According to PBE, a neutral O vacancy in BaSrNb2O6 [Fm-3m] (30-atom cell) has an average displacement of first-nearest-neighbor atoms away from the defect site of -0.001 Å and a largest displacement of a host atom of 0.011 Å.
According to r2SCAN, a neutral Hf vacancy (next to 2 C and 4 N) in Hf4CN3 [Pm-3m] (32-atom cell) has an average displacement of first-nearest-neighbor atoms away from the defect site of 0.078 Å and a largest displacement of a host atom of 0.081 Å.
According to PBE, a neutral F monovacancy (V_F) in NaAuF₄ [I4/mcm] (supercell of 24 atoms) has an average displacement of first-nearest-neighbor atoms away from the defect site of 0.065 Å and a largest displacement of a host atom of 0.251 Å.
At the PBE level, a neutral O vacancy (site 4 of 5) in Pb2TiSnO6 [Pmm2] (30-atom cell) shows an average displacement of first-nearest-neighbor atoms away from the defect site of 0.006 Å and a largest displacement of a host atom of 0.728 Å.
According to PBE+D3(BJ), a neutral Te vacancy in Al4TeSe2S [P3m1] (32-atom cell) has an average displacement of first-nearest-neighbor atoms away from the defect site of -0.354 Å and a largest displacement of a host atom of 0.385 Å.
According to PBE, a neutral Zn monovacancy (V_Zn) (4-fold site) in ZnSiO₃ [Cm] (supercell of 40 atoms) (remark: doubtful: the cells may differ in a second way, such as a distortion that only some of them made, so their differences needn't come from the stated change) has an average displacement of first-nearest-neighbor atoms away from the defect site of -0.144 Å and a largest displacement of a host atom of 0.711 Å.
At the r2SCAN level, a neutral Si monovacancy (V_Si) (site 4 of 5) in W₄GeSi₇ [Amm2] (supercell of 24 atoms) shows an average displacement of first-nearest-neighbor atoms away from the defect site of -0.030 Å and a largest displacement of a host atom of 0.132 Å.
According to LDA, a neutral Zn monovacancy (V_Zn) in ZnSiN₂ [P3m1] (supercell of 36 atoms) has an average displacement of first-nearest-neighbor atoms away from the defect site of 0.011 Å and a largest displacement of a host atom of 0.079 Å.
At the rev-vdW-DF2 level, a neutral Se monovacancy (V_Se) in SnZnSSe [R3m] (supercell of 28 atoms) shows an average displacement of first-nearest-neighbor atoms away from the defect site of -0.243 Å and a largest displacement of a host atom of 0.288 Å.
According to PBEsol, a neutral Co monovacancy (V_Co) (4-fold site) in Hf₄Co₇Ge₆ [Im-3m] (supercell of 34 atoms) has an average displacement of first-nearest-neighbor atoms away from the defect site of -0.076 Å and a largest displacement of a host atom of 0.076 Å.
At the PBE level, a neutral N vacancy (next to 3 Ge and 1 Si) in Ge5SiN8 [F-43m] (28-atom cell) shows an average displacement of first-nearest-neighbor atoms away from the defect site of 0.025 Å and a largest displacement of a host atom of 0.079 Å.
According to PBE, a neutral Bi monovacancy (V_Bi) in rhombohedral BiFeO₃ [R3c] (supercell of 30 atoms) has an average displacement of first-nearest-neighbor atoms away from the defect site of 0.249 Å and a largest displacement of a host atom of 0.382 Å.
According to PBE, a neutral Ti-on-Zr antisite (Ti_Zr) in ZrTiSi₄ [Amm2] (supercell of 30 atoms) has an average displacement of first-nearest-neighbor atoms away from the defect site of -0.047 Å and a largest displacement of a host atom of 0.070 Å.
At the PBE level, a neutral C monovacancy (V_C) (site 1 of 3) in LiBC₅ [Amm2] (supercell of 28 atoms) shows an average displacement of first-nearest-neighbor atoms away from the defect site of 0.083 Å and a largest displacement of a host atom of 0.171 Å.
At the PBEsol level, a neutral Sc monovacancy (V_Sc) in ScAlN₂ [P4/mmm] (supercell of 64 atoms) shows an average displacement of first-nearest-neighbor atoms away from the defect site of 0.051 Å and a largest displacement of a host atom of 0.196 Å.
At the r2SCAN level, a neutral N vacancy (next to 4 Sc and 2 Y) in YSc3AlN5 [Cm] (50-atom cell) shows an average displacement of first-nearest-neighbor atoms away from the defect site of 0.071 Å and a largest displacement of a host atom of 0.099 Å.